| compound | space group | functional | G [GPa] | E-modulus [GPa] | negative ratio of transverse to axial strain | ρ [g/cm3] | incompressibility K [GPa] | Ranganathan–Ostoja-Starzewski anisotropy index |
|---|---|---|---|---|---|---|---|---|
| orthorhombic Ti5ON4 | Immm | r2SCAN meta-GGA | 173 | 430 | 0.24 | 5.42 | 280 | 0.25 |
| tetragonal Hf5Fe4In | P4/mmm | r2SCAN meta-GGA | 60.1 | 156 | 0.30 | 12.2 | 132 | 0.31 |
| triclinic ordered Ba0.75Sr0.25MoO4 | P1 | r2SCAN meta-GGA | 27.5 | 72.3 | 0.32 | 4.86 | 65.0 | 0.58 |
| Pt4GaSi | P4/mmm | r2SCAN meta-GGA | 71.5 | 193 | 0.35 | 15.3 | 212 | 0.48 |